{"formula": "Si: silicon with 1 Li and 1 H added, and 1 Si removed, in charge state −2, structure e72966", "xc": "PBEsol", "energy from the start [eV]": -0.14}